⅓ H + ⅓ OH + ⅓ SH on Si(111) at +2.8% strain
functional: PBEsol
remark: counted from the hydrogen-terminated face
surface stress change: 0.227 N/m

F on Si(111)
functional: LDA
remark: counted from the hydrogen-terminated face
surface stress change: -0.375 N/m

bromine on the (111) silicon face of zinc-blende SiC
functional: LDA
remark: counted from the hydrogen-terminated face
surface stress change: -8.97 N/m

Br on the Si face of 3C-SiC(111) at −2.4% strain
functional: PBEsol
remark: counted from the hydrogen-terminated face
surface stress change: -11.3 N/m